[BEEF-vdW (VASP, free layers: 2, k points: 12, layers: 4)] O₂ on 3/4 ML O/Ta(110): activation barrier for dissociation of O₂ = 0.00 eV, O₂ dissociative adsorption energy E_ads = -7.31 eV, surface work function φ prior to O₂ adsorption = 5.60 eV
[the mean of r2SCAN and BEEF-vdW] oxygen on Fe(110) at +0.5% strain: adsorption energy of atomic oxygen at 1/4 monolayer coverage = -3.43 eV, differential O adsorption energy from 1/4 to 1/2 ML = -2.28 eV, differential O adsorption energy from 1/2 to 1 ML = -1.36 eV, work-function change Δφ at 1/4 monolayer = 0.51 eV, perpendicular stretch frequency ν⊥ of O adatoms at 1/4 ML = 479 cm-1, ΔE_swap of the top two layers with O adsorbed = 0.00 eV/atom
[LDA (VASP, on a learned potential's structure, mesh ang: 21)] a Σ17(223) grain boundary in Ir with H in hole 2 and C in hole 3 and N for its roomy atom and P for its tight atom: segregation energy per defect = -1.02 eV
[r2SCAN (our DFT code, on a learned potential's structure, mesh ang: 32)] Σ3 (110) twist grain boundary in Mo with N at interstitial site 2: segregation energy per defect = -1.31 eV